Computed values

We ran DFT (PBEsol) on Pb substituting for Ga in trigonal SrIrGaO6 (No. 149) (substituted fraction x = 1/6) and found that its ΔE_sub is 2.17 eV.

We ran MN15-L on Hg substituting for Ag in NaAgC2N2 (R-3m) (1 in 4) and found that its maximum site-projected spin moment is 0.058 μB.

We ran HISS on the (010) orthorhombic TlO4Cl surface (8.6 Å thick film) and found that its calculated lowest direct bandgap is 6.708 eV.

When Fe substituting for Si in tetragonal Co2HfSi2 (No. 139) (substituted fraction x = 1/10) is calculated with r2SCAN+rVV10, the DOS near EF (about ±0.4 eV) is 0.531 states/eV per atom.

When Ag substituting for Ru in Ru3Pt (P63/mmc) (1 in 18) is calculated with HSEsol, the DOS near EF (about ±0.4 eV) is 0.762 states/eV per atom.

We ran r2SCAN meta-GGA on neutral antisite S on the Se sublattice (site 3 of 3) in monoclinic Pt3TeS2Se3 (No. 8) (27-atom host supercell, chemical potentials taken from the elemental phases) (remark: doubtful: it includes the strain energy of another functional's geometry) and found that its defect formation enthalpy ΔHf is -0.05 eV.

When cubic Y2FeGa6 (No. 225) is calculated with WC, the DOS near EF (about ±0.4 eV) is 0.445 states/eV per atom, the spin polarization around the Fermi energy is -40.92 % and the maximum site-projected spin moment is 1.771 μB.

We ran r2SCAN-L on hexagonal Mo2P3 (No. 187) and found that its DOS near EF (about ±0.4 eV) is 0.218 states/eV per atom.

When tetragonal ZrP2S6 (No. 84) is calculated with r2SCAN meta-GGA, the calculated largest energy gap near the Fermi level is 1.904 eV and the calculated HOMO-LUMO gap is 1.904 eV.

In the lab, bulk BaCu2S2 (α, Pnma) shows a band gap of 2.3 eV. We ran HSE06 hybrid DFT on the (001) orthorhombic BaCu2S2 surface (10.2 Å thick film) and found that its calculated lowest direct bandgap is 1.533 eV.

Experiment gives SiC (P63mc) a refractive index of 2.6686 (2H, at 500 nm). When 2H-SiC (No. 186) is calculated with optB88-vdW, the optical absorption threshold at 10 per micron is 4.925 eV, the reflectivity at 589 nm is 21.81 %, the optical constant n at 589 nm is 2.752, the extinction coefficient at 589 nm is 0.000, the optical constant n at 193 nm is 3.866 and the extinction coefficient at 193 nm is 2.250.

We ran r2SCAN meta-GGA on Co2Cu5 (Immm) and found that its total magnetic moment per atom is 0.54 μB/atom.